PBEsol run on Al5 As3 Se3 (Pmm2, No. 25) finished: electron effective mass = 0.29 m_e
r2SCAN run on Cl2 Ga1 I2 Y1 (P-1, No. 2), ε_biax = -2% in the (001) plane finished: electron effective mass = 1.25 m_e
r2SCAN run on B8P6SbAs (Amm2) finished: electron effective mass = 0.30 m_e
PBEsol run on Ca3 O5 Si1 (I4/mcm, No. 140) (remark: doubtful) finished: electron effective mass = 1.30 m_e
r2SCAN run on Rb5AgAs2 (R-3m) finished: electron effective mass = 0.21 m_e
r2SCAN+rVV10 run on PbH3BrClF (Pnma), on the lattice of SnH3BrClF finished: electron effective mass = 1.67 m_e
MGGAC run on C10H8N2S2 (P21/c, No. 14), P = 6 GPa finished: electron effective mass = 0.96 m_e
r2SCAN run on As2 In3 K1 Se2 (P-4m2, No. 115) finished: electron effective mass = 0.10 m_e
r2SCAN run on Br5 Cl1 Rb2 Sn1 (I4mm, No. 107) finished: electron effective mass = 0.39 m_e
PBEsol run on Br1 F1 Na1 (I4/mmm, No. 139), lattice fixed to that of NaClF finished: electron effective mass = 0.62 m_e
r2SCAN run on ordered GaSe0.75S0.25 (P63mc, No. 186), uniaxial strain ∥ [1-100]: +2.4% finished: electron effective mass = 0.17 m_e
PBEsol+SOC run on CsRhS2 (R3m) finished: electron effective mass = 0.48 m_e
LDA run on C10H22 (P-1) finished: electron effective mass = 2.89 m_e
WC run on NaLiZnS2 (P3m1), +1.5% biaxial strain in the (0001) plane, other dimensions held finished: electron effective mass = 0.19 m_e
PBEsol run on LiPAsN (I212121) finished: electron effective mass = 0.39 m_e
r2SCAN run on Ag1 F1 Pb1 Se1 (P4/nmm, No. 129), ε_biax = +2% in the (001) plane (remark: doubtful: two programs disagree under PBEsol) finished: electron effective mass = 0.80 m_e